Calculated properties

the V₃Si/Si(110) contact, with P segregation was studied in r2SCAN, where its interface energy equals 0.53 J/m².
Y2In on Ge(111) was studied in r2SCAN, where its interface energy equals -1.08 J/m².
the YB₁₂/Si(110) contact was studied in r2SCAN, where its interface energy equals 1.25 J/m².
Within r2SCAN, Pt3Si on 3C-SiC(110) is found to have an interface energy of 0.65 J/m².
the Ca/ZnO(101̄0) contact was studied in r2SCAN, where its interface energy equals -4.63 J/m².
the TaPt₃/GaAs(110) contact was studied in r2SCAN, where its interface energy equals 1.11 J/m².
Within r2SCAN, the PtSi/Si(100) contact, with Se segregation is found to have an interface energy of 0.71 J/m².
the TaNi₂/4H-SiC(0001̄) contact was studied in r2SCAN, where its interface energy equals 1.63 J/m².
the MgIr₂/β-Ga₂O₃(2̄01) contact was studied in r2SCAN, where its interface energy equals 0.22 J/m².
HfSi2 on Si(111), with segregated Ti was studied in r2SCAN, where its interface energy equals 0.77 J/m².
the Ti₂Cu₃/c-BN(110) contact was studied in r2SCAN, where its interface energy equals 2.35 J/m².
the Pd₅B₂/diamond(110) contact was studied in r2SCAN, where its interface energy equals 4.30 J/m².
Within r2SCAN, PdSi on AlP(001) is found to have an interface energy of 0.91 J/m².
the LaRh₂/3C-SiC(110) contact was studied in r2SCAN, where its interface energy equals 1.39 J/m².
Within r2SCAN, the IrSi/InAs(100) contact is found to have an interface energy of 1.01 J/m².
Within r2SCAN, the Sc/AlAs(001) contact is found to have an interface energy of -1.82 J/m².
Within r2SCAN, RhPb2 on AlGaN2(0001) is found to have an interface energy of 1.61 J/m².
the Pt/InGaAs₂(110) contact was studied in r2SCAN, where its interface energy equals -0.56 J/m².
the PdBi₂/GaN(0001̄) contact was studied in r2SCAN, where its interface energy equals 1.67 J/m².
TaPd3 on ZnO(000-1) was studied in r2SCAN, where its interface energy equals -0.50 J/m².
the Pt₂Ge/AlGaN₂(0001) contact was studied in r2SCAN, where its interface energy equals 0.98 J/m².
the ScIn₃/InGaAs₂(001) contact was studied in r2SCAN, where its interface energy equals 0.25 J/m².
the CoSi₂/α-Ga₂O₃(0001) contact was studied in r2SCAN, where its interface energy equals -0.73 J/m².
Within r2SCAN, VCoSi on Si(001) is found to have an interface energy of 1.60 J/m².
Within r2SCAN, the LaSi/Si(100) contact, with Ti segregation is found to have an interface energy of 0.41 J/m².
Within r2SCAN, ZrSi on Si(001), with segregated Pt is found to have an interface energy of 1.19 J/m².
Within r2SCAN, the Be₄B/Si(111) contact is found to have an interface energy of 1.27 J/m².
the CaAg/Si(110) contact was studied in r2SCAN, where its interface energy equals 0.23 J/m².
Within r2SCAN, the LuB₂/Si(111) contact is found to have an interface energy of 1.00 J/m².
Within r2SCAN, the V₂Ga₅/SiGe(110) contact is found to have an interface energy of 0.88 J/m².
Within r2SCAN, YGe on Ge(001) is found to have an interface energy of 0.64 J/m².
Mo on CdS(0001) was studied in r2SCAN, where its interface energy equals 0.83 J/m².